Computed values

Formula	Case	Theory	Remark	Result
CHCHCHCCHCH* + O* → CHCHCCHCHC* + OH* on Rh(100)	-	harmonic transition-state theory on optB88-vdW//rev-vdW-DF2	the same calculation in rev-vdW-DF2 missed its lab check on barriers	log10 of the forward rate constant in s⁻¹ (200 °C, per site at unit coverages) 6.2; log10 of the forward rate constant in s⁻¹ (300 °C, per site at unit coverages) 7.3; log10 of the forward rate constant in s⁻¹ (400 °C, per site at unit coverages) 8.0; log10 of the backward rate constant in s⁻¹ (300 °C, per site at unit coverages) 6.2
reaction Co(tmeda)Cl2* → Co(CH3N(CH3)CH2CHN(CH3)CH3)Cl2* + H* on Si-terminated CoSi2(111) precovered with 8.1 H per nm²	1.49 nm² cell, tmeda: tetramethylethylenediamine	harmonic transition-state theory on RPBE//rev-vdW-DF2	an adsorbed state may be short-lived; it may split as it lands; the layer has a lower arrangement that the search missed; the barrier may be too low, as DFT didn't follow the whole path; may be too fast, as any rise to the separated fragments isn't counted	log10 of the forward rate constant in s⁻¹ (200 °C) -1.0; log10 of the forward rate constant in s⁻¹ (300 °C) 1.7; log10 of the forward rate constant in s⁻¹ (400 °C) 3.6
reaction Ir(cyclo[CH2CH2CHCHCH2CHCHCH])(Cp)* → Ir(Cp)* + cyclo[CH2CH2CHCHCH2CHCHCH]* on Ir(100)	-	harmonic transition-state theory on RPBE//rev-vdW-DF2	an adsorbate's ring lies on the surface, and has nearly left its metal; a much lower path may exist; an earlier saddle may be higher	log10 of the forward rate constant in s⁻¹ (200 °C) -1.0; log10 of the forward rate constant in s⁻¹ (300 °C) 1.5; log10 of the forward rate constant in s⁻¹ (400 °C) 3.2
elementary step Si3H8* → SiH3SiHSiH3* + H* on NiSi(111) (Ni/Si termination) precovered with 1.9 ethylcyclopentadienyl (EtCp) per nm²	lateral cell area: 1.54 nm²	harmonic transition-state theory on r2SCAN+rVV10//rev-vdW-DF2	the same calculation in rev-vdW-DF2 missed its lab check on clean surfaces' barriers	log10 of the forward rate constant in s⁻¹ (200 °C) 12.0; log10 of the forward rate constant in s⁻¹ (300 °C) 12.1; log10 of the forward rate constant in s⁻¹ (400 °C) 12.1; log10 of the backward rate constant in s⁻¹ (300 °C, per site at unit coverages) 0.7; log10 of the reaction probability per collision from the gas (300 °C, if the layer doesn't block it) 0.0
SiH3–H bond-breaking step SiH4* → SiH3* + H* on Si-terminated Mo3Si(110) with 3.7 N(CH3)2 nm⁻² preadsorbed	lateral cell area: 1.35 nm²	harmonic transition-state theory on optB88-vdW//rev-vdW-DF2	the same calculation in rev-vdW-DF2 missed its lab check on clean surfaces' barriers; the layer rearranges into a higher form than its reference, and a lower one may exist; the search may have missed a lower arrangement of the layer	log10 of the forward rate constant in s⁻¹ (200 °C) 9.4; log10 of the forward rate constant in s⁻¹ (300 °C) 10.1; log10 of the forward rate constant in s⁻¹ (400 °C) 10.6; log10 of the backward rate constant in s⁻¹ (300 °C, per site at unit coverages) 13.1; log10 of the reaction probability per collision from the gas (300 °C, if the layer doesn't block it) 0.0
scission of surface-bound Hf(HCl)(NH2)Cl2 into surface-bound Hf(NH2)Cl2 and HCl on the Hf/N termination of HfN(100)	-	harmonic transition-state theory on optB88-vdW//rev-vdW-DF2	the same calculation in rev-vdW-DF2 missed its lab check on barriers; freeing the products takes more than this barrier; a reactant or product has no intact minimum; further bonds break past the saddle	log10 of the forward rate constant in s⁻¹ (200 °C) 9.7; log10 of the forward rate constant in s⁻¹ (300 °C) 10.2; log10 of the forward rate constant in s⁻¹ (400 °C) 10.5
Al(CH3)2–H bond-breaking step AlH(CH3)2* → Al(CH3)2* + H* on Al-terminated Al3Ti(110) with 3.6 N(CH3)2 nm⁻² preadsorbed	lateral cell area: 1.4 nm²	harmonic transition-state theory on RPBE//rev-vdW-DF2	the layer rearranges into a higher form than its reference, and a lower one may exist; an adsorbed state may be short-lived; it may split as it lands; only an estimate, as no saddle converged	log10 of the forward rate constant in s⁻¹ (200 °C) 12.0; log10 of the forward rate constant in s⁻¹ (300 °C) 12.0; log10 of the forward rate constant in s⁻¹ (400 °C) 12.0
the reaction SiFI* → SiF* + I* on Si-terminated ZrSi2(021) (axes c < a < b)	-	harmonic transition-state theory on RPBE//rev-vdW-DF2	-	log10 of the forward rate constant in s⁻¹ (200 °C) 8.6; log10 of the forward rate constant in s⁻¹ (300 °C) 9.2; log10 of the forward rate constant in s⁻¹ (400 °C) 9.7; log10 of the backward rate constant in s⁻¹ (300 °C, per site at unit coverages) 2.1
AlHI2* → AlI2* + H* step on the (101) face of Al/Cu-terminated θ-CuAl2	-	harmonic transition-state theory on r2SCAN+rVV10//rev-vdW-DF2	the same calculation in rev-vdW-DF2 missed its lab check on barriers	log10 of the forward rate constant in s⁻¹ (200 °C) 10.0; log10 of the forward rate constant in s⁻¹ (300 °C) 10.5; log10 of the forward rate constant in s⁻¹ (400 °C) 10.8; log10 of the backward rate constant in s⁻¹ (300 °C, per site at unit coverages) 9.5; log10 of the reaction probability per collision from the gas (300 °C) 0.0
CH2CCH2O* → CHCCH2O* + H* on Co(0001)	-	harmonic transition-state theory on r2SCAN+rVV10//rev-vdW-DF2	the same calculation in rev-vdW-DF2 missed its lab check on barriers	log10 of the forward rate constant in s⁻¹ (200 °C) 9.6; log10 of the forward rate constant in s⁻¹ (300 °C) 10.1; log10 of the forward rate constant in s⁻¹ (400 °C) 10.6; log10 of the backward rate constant in s⁻¹ (300 °C, per site at unit coverages) 2.7
reaction Si(CH3)3(OCH(CH2N(CH3)2)(CH3))* → Si(CH3)2(OCH(CH2N(CH3)2)(CH3))* + CH3* on Cu(111)	-	harmonic transition-state theory on rev-vdW-DF2	this method missed its lab check on barriers	log10 of the forward rate constant in s⁻¹ (200 °C) -7.4; log10 of the forward rate constant in s⁻¹ (300 °C) -4.2; log10 of the forward rate constant in s⁻¹ (400 °C) -2.0; log10 of the backward rate constant in s⁻¹ (300 °C, per site at unit coverages) -0.2; log10 of the reaction probability per collision from the gas (300 °C) -15.1
decomposition of SiHOC(CH3)(CHC(CH3)(O))* into SiOC(CH3)(CHC(CH3)(O))* and H* on the Sc/Si termination of ScSi(010) (c < a < b axis convention)	-	harmonic transition-state theory on RPBE//rev-vdW-DF2	the barrier may be too low, as DFT didn't follow the whole path	log10 of the forward rate constant in s⁻¹ (200 °C) 5.4; log10 of the forward rate constant in s⁻¹ (300 °C) 6.8; log10 of the forward rate constant in s⁻¹ (400 °C) 7.8; log10 of the backward rate constant in s⁻¹ (300 °C, per site at unit coverages) 5.9